{"formula": "Zr2Ta2WC5", "sg": "C2/m, monoclinic", "case": "neutral Va_C (next to 2 Ta and 4 Zr), periodic cell with 30 atoms", "xc": "r2SCAN", "density of states within about 0.4 eV of the Fermi level [states/eV per atom]": 0.305}
{"formula": "CdSbP", "sg": "C2", "case": "(100) surface, 8.8 Å film", "xc": "LDA", "electron affinity [eV]": 4.39}
{"formula": "Ir7Rh2", "sg": "P-31m, trigonal", "case": "(11-20) face, film 9.4 angstroms in thickness", "xc": "HSE06", "calculated band gap [eV]": 0.00}
{"formula": "LiAuP2", "sg": "Cc, monoclinic", "xc": "M08-HX", "calculated widest gap near the Fermi level [eV]": 2.527, "calculated gap between filled and empty levels [eV]": 2.527}
{"formula": "KTlO2", "sg": "R-3m", "case": "(11-20) surface, 3.4 Å film", "xc": "HSE06", "calculated smallest direct gap [eV]": 3.186}
{"formula": "Hf3Ta4NbC8", "sg": "Cm", "case": "neutral Nb-on-Hf antisite (site 2 of 3), 48-atom cell, from the pure elements", "xc": "PBEsol", "defect formation energy [eV]": 0.83}
{"formula": "Sr2AuSb", "sg": "P4/mmm, tetragonal", "case": "neutral Au_i, vs. pure elements, 32 atoms/cell", "xc": "SOGGA", "remark": "doubtful: it includes the strain energy of another functional's geometry", "defect formation energy [eV]": -0.09}
{"formula": "Mg6RhAg2", "sg": "P-3m1, trigonal", "xc": "BEEF-vdW", "density of states within about 0.2 eV of the Fermi level [states/eV per atom]": 0.382}
{"formula": "BaScB2O6", "sg": "R-3, rhombohedral", "case": "Si_B, 1/8 substitution", "xc": "HSE06", "substitution energy [eV]": -2.11}
{"formula": "LiIrPb2O6", "sg": "R3, rhombohedral", "case": "In_Pb (site 2 of 2), 1/8 substitution", "xc": "AM05", "remark": "doubtful: it includes the strain energy of another functional's geometry", "substitution energy [eV]": -0.64}
{"formula": "Ti3Ta2NbRu6", "sg": "P4mm, tetragonal", "case": "neutral Nb_Ti (site 1 of 3), periodic cell with 24 atoms", "xc": "r2SCAN", "density of states within about 0.4 eV of the Fermi level [states/eV per atom]": 1.062}
{"formula": "Ca3Ag2Ge4", "sg": "C2/m", "case": "(010) surface, 8.7 Å film", "xc": "BEEF-vdW", "work function [eV]": 3.74}
{"formula": "Y2PdGa2", "sg": "C2/m, monoclinic", "case": "(010) face, film 8.6 angstroms in thickness", "xc": "BEEF-vdW", "remark": "doubtful: it includes the strain energy of another functional's geometry", "surface energy [J/m²]": 1.32}
{"formula": "Hf3Zr3CN3", "sg": "Cm", "xc": "HISS", "density of states within about 0.4 eV of the Fermi level [states/eV per atom]": 0.306}
{"formula": "Sr2Zn4GeSi3", "sg": "P-4m2, tetragonal", "case": "neutral O_i, vs. pure elements, 30 atoms/cell", "xc": "r2SCAN", "defect formation energy [eV]": -3.30}
{"formula": "Sc2BiTe", "sg": "R3m", "case": "neutral Te vacancy, 28-atom cell, from the pure elements", "xc": "MACE-MPA-0 (machine-learned potential)", "defect formation energy [eV]": 3.63}
{"formula": "Rb2PdBr4Cl2", "sg": "I4/mmm, tetragonal", "case": "(101) face, film 17.6 angstroms in thickness", "xc": "r2SCAN+rVV10", "ionization potential [eV]": 6.31}
{"formula": "YLuAu6", "sg": "Pmm2", "xc": "HSE06", "volume [Å³ per atom]": 19.5}
{"formula": "YAu2In", "sg": "P6_3/mmc, hexagonal", "case": "(10-10) face, film 12.2 angstroms in thickness", "xc": "r2SCAN+SOC", "work function [eV]": 3.70}
{"formula": "Cs4HClBr2", "sg": "P2/m", "case": "neutral Br-on-Cl antisite, 32-atom cell, from the pure elements", "xc": "r2SCAN", "defect formation energy [eV]": 0.33}
{"formula": "Hf3NbCo8", "sg": "R3m, rhombohedral", "case": "neutral Va_Hf (next to 12 Co, 1 Hf and 3 Nb), periodic cell with 36 atoms", "xc": "r2SCAN", "mean outward shift of the defect site's first shell of neighbours [Å]": -0.084, "largest shift of a host atom [Å]": 0.433}
{"formula": "Rb2WClBr5", "sg": "I4mm", "xc": "PET-MAD-S 1.6 (machine-learned potential)", "energy of formation [eV per atom]": -1.36}
{"formula": "Cd5STe3Se", "sg": "Pm, monoclinic", "xc": "PET-OMat-S (machine-learned potential)", "shear modulus (Hill average) [GPa]": 14.07, "Young's modulus (Hill average) [GPa]": 37.62, "highest zone-centre vibration of the computed cell [cm⁻¹]": 250.5, "energy of mixing from Cd5STe4 and Cd5SSe4 in the Cm structure [meV/atom]": 6.182, "Poisson's ratio (Hill average)": 0.337, "longitudinal speed of sound in a polycrystal [km/s]": 3.278}
{"formula": "U2CuAuSn2", "sg": "P-6m2", "case": "Ga substituting for Sn (next to 2 Au, 3 Cu and 6 U), 16.7% Ga", "xc": "PBEsol", "density of states within about 0.4 eV of the Fermi level [states/eV per atom]": 1.469, "spin polarisation near the Fermi level [%]": 37.28, "net spin moment of the cell [μB]": 14.98, "largest spin moment on one atom [μB]": 1.815}